Simulation summary

Cl₄F₂In₂U [C2/m]
functional: r2SCAN+rVV10
other spins edge below the valence band top: 0.92 eV
other spins edge above the conduction band bottom: 0.56 eV

BaSnVF$_6$ (barium tin vanadium fluoride) [P1, triclinic]
functional: r2SCAN+U
other spins edge below the valence band top: 2.69 eV
other spins edge above the conduction band bottom: 0.02 eV